Computed values

InGaAl2O6 [Cm] | AM05 (remark: doubtful) | hole mass (harmonic mean over directions) 0.949 m_e
Mg2STe [Cm], (010) facet, 6.5 Å film | PW91 (remark: doubtful: it includes the strain energy of another functional's geometry) | surface energy 0.41 J/m2